Calculated properties

We ran GGA-PBE on Ga on the Si site (Ga_{Si}) (next to 4 Ge) in ordered Si0.5Ge0.5 [Amm2] (-1.2% biaxial strain in the (100) plane (cubic {110}), 1 in 16 substituted) and found that its energy of substitution is 0.34 eV.

When Li2SnN2 [P-3m1] is calculated with HSE06@PBE, the computed bandgap energy is 3.11 eV.

When a (010)-oriented surface of ordered Ta0.5Nb0.5As0.5P0.5 [Pc] (9.6 Å thin film) is calculated with BLYP, the E_vac − E_F is 3.69 eV.

When an atomically thin sheet of BiSb3Se2Te4 [Cm] (2L) is calculated with HSE06 hybrid DFT (remark: doubtful), the CBM depth below vacuum is 4.26 eV.

When a (11-20)-oriented surface of InAl2BP4 [P3m1] (3.8 Å thin film) is calculated with PBEsol+D3, the VBM depth below vacuum is 5.16 eV.

We ran PET-OMAD-S (machine-learned potential) on a (010)-oriented surface of ordered Hf0.5Zr0.5Si2 [Amm2] (7.4 Å thin film) and found that its surface energy γ is 1.99 J/m^2.

We ran r2SCAN meta-GGA on Ta on the Nb site (Ta_{Nb}) in TiNbAlC [P-3m1] (site fraction 1/8) and found that its lattice parameter a is 3.077 Å, its c-axis lattice parameter is 13.86 Å, its average of the 3 shortest interatomic distances from the doping site is 2.164 Å and its relative change in mean atomic volume is -0.120 %.

We ran GGA-PBE on neutral C on the Si site (C_{Si}) in Ge2SiC [P-4m2] (32-atom supercell, referenced to the pure elements) (remark: doubtful: it includes the strain energy of another functional's geometry) and found that its E_form is 0.24 eV.

We ran GGA-PBE on a (001) thin film of TiC (around 13 angstroms thick, outermost titanium swapped out for zirconium) and found that its density of states N(E) averaged over approximately E_F ± 0.2 eV is 0.196 states/eV per atom.

When a (0001)-oriented surface of C40 TaSi2 (4.4 Å thin film) is calculated with GGA-PBE, the E_vac − E_F is 4.35 eV. In experiments on TaSi2 (P6222), the work function is 4.71 eV (298 K).

When a (010)-oriented surface of BaN2 [C2/c] (6.5 Å thin film) is calculated with GGA-PBE, the E_vac − E_F is 1.89 eV.

When an atomically thin sheet of BiSb3O4Br4 is calculated with GGA-PBEsol (remark: doubtful), the VBM depth below vacuum is 6.53 eV.

When Si6Sn5Ge [P31m] is calculated with SevenNet-l3i5 (machine-learned potential), the cell volume per atom is 27.3 A^3/atom.

We ran EAM (force field) on Fe3Au5 [P2/m] and found that its bulk modulus B_0 is 165 GPa.

We ran DFT-LDA on CuRu3 [Pm-3m] and found that its density of states N(E) averaged over approximately E_F ± 0.4 eV is 1.562 states/eV per atom, its degree of spin polarisation around E_F is 2.17 % and its largest local spin magnetic moment μ_spin is 0.253 μB.

We ran revTPSS on a (110)-oriented surface of clausthalite (PbSe) (11.0 Å thin film) and found that its VBM depth below vacuum is 4.49 eV.

When neutral interstitial F (F_{i}) in Bi2Se3 [Pnma] (Bi-rich environment, 40 atoms per supercell) is calculated with r2SCAN+D4 (remark: doubtful: it includes the strain energy of another functional's geometry), the E_form is -2.14 eV.

When neutral Ag on the Na site (Ag_{Na}) (site 1 of 2) in Na3AgS2 [Ibam] (24-atom supercell, referenced to the pure elements) is calculated with MACE-MPA-0+D3(BJ) (machine-learned potential), the E_form is 1.92 eV.

When the (10-11) surface of lonsdaleite (C) [P63/mmc] (8.7 Å film, hydrogen-capped) is calculated with PBE0@PBE, the computed minimum direct energy gap is 3.801 eV. As measured, bulk C (diamond, Fd-3m) has a smallest direct gap of 7.5 eV (approximate).

We ran PET-OMAD-S (machine-learned potential) on a neutral S-on-Zn antisite (site 5 of 6) in Zn2SSe [P3m1] (36-atom cell, from the pure elements) and found that its E_form is 3.64 eV.

We ran MACE-MPA-0+D3(BJ) (machine-learned potential) on neutral interstitial H (H_{i}) in B2 KBr (K-rich environment, 32 atoms per supercell) (remark: doubtful) and found that its E_form is 1.81 eV.

When Ti on the Nb site (Ti_{Nb}) (site 2 of 4) in ordered Ta0.25Nb0.75Sb [Cm] (site fraction 1/12) is calculated with GGA-PBE, the lattice parameter a is 7.488 Å, the lattice parameter b is 7.460 Å, the c-axis lattice parameter is 12.84 Å, the average of the 6 shortest interatomic distances from the doping site is 2.795 Å and the relative change in mean atomic volume is -0.125 %.

We ran r2SCAN meta-GGA on F on the O site (F_{O}) (site 2 of 3) in ordered PbZr0.5Ti0.5O3 [I4mm] (8.33% F doping) and found that its total magnetic moment per cell is 0.957 μB and its largest local spin magnetic moment μ_spin is 0.532 μB.

When a neutral Mo vacancy (site 2 of 2) in WMoN2 [P3m1] (32-atom cell) is calculated with DFT-LDA, the density of states N(E) averaged over approximately E_F ± 0.4 eV is 0.351 states/eV per atom.